Compound, Space group, Case, Functional, Remark, Result
organosilicate glass (SiCOH) with 25% of the bridging O atoms replaced by CH2 (Si32C16O48H32 supercell), -, "one NH3 molecule, lowest-energy site in one cell, centered 2.53 Å from the nearest atom of the pristine glass, shortest contact H–O 2.44 Å", r2SCAN on r2SCAN+rVV10 geometries, not checked against measurements; the glass is a bond-switching model, E(host + dissolved gas) − E(host) − E(free gas) -0.31 eV
gas-phase dissociation ZrCl4(SMe2) → ZrCl4 + Me2S, -, -, r2SCAN-D4//ωB97X-D3(BJ), not checked against measurements, bond dissociation energy at 0 K 0.74 eV
cubic tantalum, "Im-3m, no. 229", "freestanding 0.83-nm-diameter nanowire oriented along the [110] direction, longitudinal transport at 300 K, 14 atoms per period", r²SCAN, "not checked against measurements; magnetic here, unlike the bulk, perhaps spuriously; functionals differ widely on its moments; very sensitive to the Fermi level", ballistic conductance for a Fermi level shift of -0.2 eV 4.73 G₀; ballistic conductance for a Fermi level shift of -0.1 eV 4.98 G₀; ballistic conductance for a Fermi level shift of +0.1 eV 4.89 G₀; ballistic conductance for a Fermi level shift of +0.2 eV 4.06 G₀
cleavage of the Si–Si bond in the Si cluster model Si(SiH3)(OH)2-SiH3 by aqueous H2F3⁻, -, "3 additional explicit waters, etchant concentration 1 mol/L, associative mechanism, alternative to the lowest-energy path located", ωB97M-V/C-PCM//B3LYP-D4, this method missed its lab check, Gibbs free energy barrier at 25 °C (largest rise from the reactants or any preceding minimum) 65.6 kJ/mol
reaction ring-C6* → chain-C6* on Al/Co-terminated CoAl(110), -, "chain-C6: a chain of bare carbon atoms, ring-C6: a ring of bare carbon atoms", harmonic transition-state theory on r2SCAN+rVV10//rev-vdW-DF2, the same calculation in rev-vdW-DF2 missed its lab check on barriers; the slab's lower magnetic state isn't used, "log10(k1/s⁻¹), forward step, T = 200 °C 3.6; log10(k1/s⁻¹), forward step, T = 300 °C 5.3; log10(k1/s⁻¹), forward step, T = 400 °C 6.5; log10 kb(300 °C) in s⁻¹, backward reaction -9.8"
(3-dimethylaminopropyl)dimethylindium adsorbed on bare amorphous InGaZnO4, -, "adsorbed without dissociation, 0.86/nm²", r2SCAN+rVV10, "partly dissociated, with a bond stretched by over 18%; one small patch, and a learned potential made the glass; at best metastable, as a reacted form is lower in r2SCAN+rVV10", shortest In_ads–O_surf bond distance 2.09 Å; shortest C_ads–Ga_surf bond distance 2.00 Å; largest change in d(In–C) from the free to the adsorbed molecule 1.568 Å; largest change in d(In–N) from the free to the adsorbed molecule -0.068 Å; largest change in d(C–N) from the free to the adsorbed molecule 0.012 Å
an isolated pair of neutral Ne and Ga atoms, -, "lowest electronic state found, spin-unrestricted", scalar-relativistic r2SCAN, -, twice the total spin projection (2S_z) at 0.45 Å 1; twice the total spin projection (2S_z) at 0.5 Å 3; twice the total spin projection (2S_z) at 0.6 Å 3; twice the total spin projection (2S_z) at 0.7 Å 3; twice the total spin projection (2S_z) at 0.8 Å 1; twice the total spin projection (2S_z) at 0.9 Å 1
amorphous phase of In-Ga-Zn-O with 4:2:3 cation stoichiometry, -, "O atom (bonded to 2 In and 2 Ga; 3.05 Å from the defect) at an O vacancy holding two H (charge +2; as one H on metal and a hydroxyl; the missing O was bonded to 3 In and 1 Zn; nearest metals In at 2.0 Å, Zn at 2.1 Å, In at 2.3 Å, In at 2.7 Å and Ga at 3.1 Å)", r²SCAN, "not checked against measurements; a learned potential made the glass; without the cell's charged background, about 0.2 eV higher per unit of positive charge; with the core hole its sign may differ", "O 1s binding energy shift without final-state effects, relative to the O average in the defect-free film 0.07 eV; defect-induced initial-state shift in the O 1s binding energy of the same atom 0.23 eV"
free pair of neutral niobium and iridium atoms, -, "ΔE = E_pair − ΣE_atom, lowest electronic state identified", scalar-relativistic LDA, "not checked against measurements; lacks spin-orbit coupling, which matters here", V(r = 1.1 Å) 134.3 eV; V(r = 1.2 Å) 78.95 eV; V(r = 1.3 Å) 44.64 eV; V(r = 1.4 Å) 23.13 eV; V(r = 1.5 Å) 9.865 eV; V(r = 1.6 Å) 1.790 eV
clean Ru(0001), -, "reaction Ru(tmm)(CO)3 → Ru(tmm)(CO)2* + CO* (Ru(tmm)(CO)3 = tricarbonyl(trimethylenemethane)ruthenium) at a full inhibitor layer of butanal (bound by butanal → C4H7O* + ½ H2; 3.8 per nm²), less one molecule per cell,, lateral cell area: 1.57 nm²", r2SCAN+rVV10, "the inhibitors move aside, over an unknown barrier", smaller reactive Ru-C separation at the transition state 2.03 Å; larger reactive Ru-C separation at the transition state 2.98 Å; reacting ruthenium–ruthenium internuclear distance in the activated complex 2.87 Å
CNH adsorbed on the Co/Si termination of CoSi(100), -, -, rev-vdW-DF2, this method missed its lab check, "reaction energy to form it from the gases CH4, NH3 and H2 1.68 eV"
HN(CH3)2 on Cu(111), -, -, r2SCAN+rVV10//rev-vdW-DF2, the same calculation in rev-vdW-DF2 missed its lab check, "surface binding energy of the adsorbate, Eb (negative if bound) -1.07 eV; reaction energy to form it from the gases CH4, NH3 and H2 1.04 eV"
bond scission of adsorbed SiH4 that gives SiH3* and H* on molybdenum (111), -, -, rev-vdW-DF2, this method missed its lab check; it probably has a faster way to split; no saddle was found on the path, "activation energy along the proposed path, from the adsorbed reactant 0.00 eV; maximum energy along the proposed reaction path, relative to the gas-phase reactant -1.35 eV"
hexagonal indium nitride, -, Co dopant on an In site, DD-RSH-CAM, this method missed its lab check, single stable charge state of the dopant 0.00 e
substitutional Cu on the Sn site in freestanding 1T-SnS2 monolayer, -, -, r2SCAN+rVV10, "a lower bound, as the guest's own compounds aren't counted; not checked against measurements", "ΔEf, neutral charge state, Sn-rich, Cu supplied by fcc Cu 2.70 eV; ΔEf, neutral charge state, S-rich, Cu supplied by fcc Cu 1.32 eV"
a-Al2O3 on a-InGaZn4O7, -, O atom (bonded to 1 H at 0.97 Å and 3 Al at 1.91 to 1.98 Å; bonded to the added H; 1.8 Å into the amorphous Al2O3 from the interface) at interstitial H (charge +1; 1.1 Å into the amorphous Al2O3 from the interface) in a stack, r2SCAN ΔSCF on HSE06 geometries, atoms' shifts narrowly missed their lab check; one small model of the interface, O 1s binding energy shift with respect to the same atom without the defect 3.20 eV